Ta3Nb2Al in Cmmm by r²SCAN -> CIE L* 82, redness (a*) -1, colour coordinate b* 6, chroma in the CIE L*a*b* colour space 6
Y5MgIn4 in P4/mmm by r²SCAN -> CIE L* 82, redness (a*) -1, colour coordinate b* 1, chroma in the CIE L*a*b* colour space 2
TiCoPt2 in I4/mmm by r²SCAN -> CIE L* 81, redness (a*) -1, colour coordinate b* -2, chroma in the CIE L*a*b* colour space 2
La8MgAg2 in C2/m by r²SCAN -> CIE L* 86, redness (a*) -1, colour coordinate b* 5, chroma in the CIE L*a*b* colour space 5
Ba6Sr2RhAu in Fm-3m by r²SCAN -> CIE L* 76, redness (a*) 3, colour coordinate b* 3, chroma in the CIE L*a*b* colour space 5
Ta2Rh9Cu in P4/mmm by r²SCAN -> CIE L* 83, redness (a*) 4, colour coordinate b* -1, chroma in the CIE L*a*b* colour space 4
Y8As3Se5 in R-3m by r²SCAN -> CIE L* 39, redness (a*) 4, colour coordinate b* -21, chroma in the CIE L*a*b* colour space 22
La3PtCu3 in Imm2 by r²SCAN -> CIE L* 75, redness (a*) 6, colour coordinate b* 2, chroma in the CIE L*a*b* colour space 7
SrMg2AuSn in I4mm by r²SCAN -> CIE L* 82, redness (a*) -4, colour coordinate b* 2, chroma in the CIE L*a*b* colour space 5
Ag6AuSb in P4/mmm by r²SCAN -> CIE L* 88, redness (a*) -1, colour coordinate b* 13, chroma in the CIE L*a*b* colour space 13
V2RuIr5 in Pbam by r²SCAN -> CIE L* 85, redness (a*) 0.00, colour coordinate b* -4, chroma in the CIE L*a*b* colour space 4
Sr2Au4Zn2Ga in I4/mmm by r²SCAN -> CIE L* 79, redness (a*) 10, colour coordinate b* -1, chroma in the CIE L*a*b* colour space 10
Sc4Pd2ZnGa in R-3m by r²SCAN -> CIE L* 65, redness (a*) 4, colour coordinate b* 0.00, chroma in the CIE L*a*b* colour space 4
Hf8Zr3 in R-3m by r²SCAN -> CIE L* 77, redness (a*) 4, colour coordinate b* 6, chroma in the CIE L*a*b* colour space 7
MgTaCoRu in F-43m by r²SCAN -> CIE L* 77, redness (a*) 2, colour coordinate b* 2, chroma in the CIE L*a*b* colour space 3
MgNiRuSi in F-43m by r²SCAN -> CIE L* 76, redness (a*) -2, colour coordinate b* 8, chroma in the CIE L*a*b* colour space 8
YNiSn in Pnma by r²SCAN -> CIE L* 72, redness (a*) 3, colour coordinate b* 1, chroma in the CIE L*a*b* colour space 3
Y3MgAu4 in R-3m by r²SCAN -> CIE L* 76, redness (a*) 7, colour coordinate b* 13, chroma in the CIE L*a*b* colour space 15
Sr2Ir2GaSn3 in Cm by r²SCAN -> CIE L* 72, redness (a*) 6, colour coordinate b* 4, chroma in the CIE L*a*b* colour space 7
LaMg2Ge2 in P4/mmm by r²SCAN -> CIE L* 78, redness (a*) -1, colour coordinate b* 1, chroma in the CIE L*a*b* colour space 1
La2Pd5Sn2 in P4/mmm by r²SCAN -> CIE L* 76, redness (a*) 6, colour coordinate b* 4, chroma in the CIE L*a*b* colour space 7
Ca2CuAs2 in C2/m by r²SCAN -> CIE L* 70, redness (a*) -1, colour coordinate b* -2, chroma in the CIE L*a*b* colour space 2
Ca3AlN in Pm-3m by r²SCAN -> CIE L* 55, redness (a*) 10, colour coordinate b* 7, chroma in the CIE L*a*b* colour space 12
Mg3Zn3In8 in Immm by r²SCAN -> CIE L* 93, redness (a*) -1, colour coordinate b* -2, chroma in the CIE L*a*b* colour space 2